Computed values

r²SCAN predicts that V3NbC2P2 (P3m1, trigonal) has a plasma frequency of 3.95 eV, a rms Fermi velocity of 4.26 ×10⁵ m/s, a resistivity times mean free path of 13.9 ×10⁻¹⁶ Ω m², a lowest plasma frequency of 3.89 eV, a highest plasma frequency of 4.08 eV and a resistivity times mean free path along best axis of 13.8 ×10⁻¹⁶ Ω m². r²SCAN gives Al2PtCoFe2Ti2 (P-4m2, tetragonal) an electrons per atom (filled shells, Ti 3d) of 2.9, a band centre from the Fermi level (filled shells, Ti 3d) of -2.30 eV, an electrons per atom (filled shells, Fe 3d) of 7.0, a band centre from the Fermi level (filled shells, Fe 3d) of -1.51 eV, an electrons per atom (filled shells, Co 3d) of 7.9 and a band centre from the Fermi level (filled shells, Co 3d) of -2.19 eV. r²SCAN gives GdLuP2O8 (I-4m2, tetragonal) a hole mass (in the ab plane) of 2.7 m_e and a hole mass (along c) of 7.7 m_e. r²SCAN+rVV10 gives CaAg2TlCl8 (P2/m, monoclinic) an energy above hull of 31 meV/atom, a cohesive energy of 3.03 eV/atom, a density of 4.01 g/cm³ and a formation energy with spin-orbit coupling of -1.242 eV/atom. r²SCAN gives NbAgF6 (P-31c, trigonal) a bulk over shear modulus of 2.07, a longitudinal sound speed of 2.00 km/s, a transverse sound speed of 1.09 km/s, a mean sound speed of 1.21 km/s, a Debye temperature of 142 K and a minimum lattice thermal conductivity of 0.36 W/(m K). r²SCAN predicts that TaAlB (Cmcm) has a states at the Fermi level of 0.32 per eV per atom. r²SCAN+rVV10 predicts that La4GeBiS2 (P2/m) has a resistivity times mean free path along worst axis of 33.0 ×10⁻¹⁶ Ω m². r²SCAN gives the 99Ru Mössbauer parameters of InRuTh (C2/m, monoclinic) an isomer shift against Ru metal (Ru) of -0.25 mm/s, a quadrupole coupling (Ru) of 1.54 mm/s, a field gradient Vzz (Ru) of 19.9 ×10²¹ V/m² and a field gradient's asymmetry (Ru) of 0.56. r²SCAN shifted to the HSE06 gap gives AcAl3(BO3)4 (R32) an onset of direct absorption at 1 per μm of 7.84 eV, a calculated onset above band gap of 0.61 eV, an onset of direct absorption at 10 per μm of 8.57 eV, a direct absorption at 589 nm of 0.00 per μm and an efficiency of an ideal solar cell 0.5 μm thick by direct absorption of 0.0 %. r²SCAN gives ThCN (C2/m) a distance to the next valence band of 1.10 eV. r²SCAN gives Ti8Ta (I4/mmm) an interband ε2 (3 eV) of 17 and an interband ε2 (5 eV) of 6.4. r²SCAN gives Pt2ScLaGe2 (P-3m1, trigonal) a formation energy of -1.2 eV/atom. r²SCAN+U gives LiNiCO7S (P21, monoclinic) a mean spins with what they induce (Ni) of 1 μB. r²SCAN gives In5LaBa4 (P4/mmm, tetragonal) a bulk modulus of 28 GPa. r²SCAN gives InAuO2 (P63/mmc, hexagonal) a bulk over shear modulus of 3.91, a longitudinal sound speed of 4.41 km/s, a transverse sound speed of 1.93 km/s, a mean sound speed of 2.18 km/s, a Debye temperature of 264 K and a minimum lattice thermal conductivity of 0.76 W/(m K). r²SCAN gives Pd4NiFe (C2/m, monoclinic) a volume of 14 Å³/atom.